{"formula": "Co2CdS3", "sg": "Cc", "xc": "HSE06", "calculated electronic band gap [eV]": 2.79}
{"formula": "pyroxene-type GaBiO3(010) surface", "xc": "r2SCAN", "remark": "may be polar", "E_surf [J/m2]": 1.99}
{"formula": "Au4Mn2La", "sg": "I4/mmm", "xc": "r2SCAN", "largest atom-resolved magnetic moment [μB]": 4.20, "magnetization [T]": 0.00, "absolute DOS spin polarization at E_F [%]": 0.00, "ferromagnetic stabilization energy relative to the lowest competing magnetic order [meV per magnetic atom]": -159}
{"formula": "MoCu2O5", "sg": "C2/m", "xc": "r2SCAN+U", "formation energy per atom [eV per atom]": -1.34}
{"formula": "Nb6Ti2O11", "sg": "C2/m", "xc": "r2SCAN+U", "net spin moment [μB per atom]": 0.00}
{"formula": "Be2Cu2O5", "sg": "C2", "xc": "r2SCAN", "mean atomic volume [Å^3/atom]": 9.3}
{"formula": "Ti2GeWN6", "sg": "Pna21", "xc": "r2SCAN", "formation energy per atom [eV per atom]": -0.87}
{"formula": "Zn2CuO3", "sg": "Pm", "xc": "r2SCAN", "calculated smallest valence-to-conduction band separation at the same k-point [eV]": 0.39}
{"formula": "CuNi4SrSi3", "sg": "Cmcm", "case": "double counting: fixed, bands: r2scan, kelvin: 600", "xc": "r2SCAN+DMFT at 600 K with a fixed double counting", "percentage of magnetic-ion-derived states at the poorer edge of the DMFT gap E_g, reported as 0 if E_g is zero or set by a wide band [%]": 0.00}
{"formula": "Fe6Ni2Al", "sg": "R-3", "xc": "r2SCAN", "G [GPa]": 79, "Young's modulus E [GPa]": 206}
{"formula": "Pd2CoTi(112) surface", "sg": "P4mm", "xc": "PBEsol", "E_surf [J/m2]": 2.29}
{"formula": "MoWBeZnN4", "sg": "R3m", "xc": "derived from r2SCAN and from AFQMC on cohesion (with the RPA's size correction)", "volumetric cohesive energy from auxiliary-field quantum Monte Carlo [eV/Å³]": 0.581}